Simulation summary

According to PET-OMat-S (machine-learned potential), Mg7S5SeTe (space group R3m) (remark: without LO-TO splitting) has a maximum zone-center phonon frequency (no LO-TO splitting) of 380 cm-1. At the SevenNet-l3i5 (machine-learned potential) level, CoFe2Mn (space group No. 139) (remark: without LO-TO splitting) shows a maximum zone-center phonon frequency (no LO-TO splitting) of 234 cm-1. According to PET-OMat-S (machine-learned potential), NiO7S2 (space group No. 2) (remark: without LO-TO splitting) has a maximum zone-center phonon frequency (no LO-TO splitting) of 1284 cm-1. According to GGA-PBEsol, InNY3 (space group No. 221) (remark: without LO-TO splitting) has a maximum zone-center phonon frequency (no LO-TO splitting) of 419 cm-1. At the SevenNet-l3i5 (machine-learned potential) level, SmSc2O4Cl (space group P4/mmm) (remark: without LO-TO splitting) shows a maximum zone-center phonon frequency (no LO-TO splitting) of 575 cm-1. At the BEEF-vdW level, C4MgN8Sn3 (space group No. 166) (remark: without LO-TO splitting) shows a maximum zone-center phonon frequency (no LO-TO splitting) of 1943 cm-1. According to GGA-PBEsol, Li6UO6 (hexalithium uranate) (space group No. 166) (remark: without LO-TO splitting) has a maximum zone-center phonon frequency (no LO-TO splitting) of 708 cm-1. According to rVV10, Ge6H22N2O6P2 (space group No. 14) (remark: without LO-TO splitting) has a maximum zone-center phonon frequency (no LO-TO splitting) of 3613 cm-1. At the GGA-PBEsol level, MoMnNi2 (space group I4/mmm) (remark: without LO-TO splitting) shows a maximum zone-center phonon frequency (no LO-TO splitting) of 260 cm-1. According to MACE-MPA-0 (machine-learned potential), Sn3Si3C4Ge2 (space group Cm) (remark: without LO-TO splitting) has a maximum zone-center phonon frequency (no LO-TO splitting) of 692 cm-1. According to PET-OMat-S (machine-learned potential), CoSi2TiY2 (space group No. 115) (remark: without LO-TO splitting) has a maximum zone-center phonon frequency (no LO-TO splitting) of 373 cm-1. At the PET-OMat-S (machine-learned potential) level, ZnAlSbS (space group R3m) (remark: without LO-TO splitting) shows a maximum zone-center phonon frequency (no LO-TO splitting) of 401 cm-1. At the MACE-MPA-0 (machine-learned potential) level, Co3Ta2V (space group No. 194) (remark: without LO-TO splitting) shows a maximum zone-center phonon frequency (no LO-TO splitting) of 281 cm-1. According to SevenNet-0 (machine-learned potential), Cu8Ti3 (space group C2/m) (remark: without LO-TO splitting) has a maximum zone-center phonon frequency (no LO-TO splitting) of 247 cm-1. At the PET-MAD-S 1.6 (machine-learned potential) level, AsBiIn3Na2Rb (space group No. 156) (remark: without LO-TO splitting) shows a maximum zone-center phonon frequency (no LO-TO splitting) of 207 cm-1. According to PET-OMat-S (machine-learned potential), FeIr4Si2 (space group No. 166) (remark: without LO-TO splitting) has a maximum zone-center phonon frequency (no LO-TO splitting) of 330 cm-1.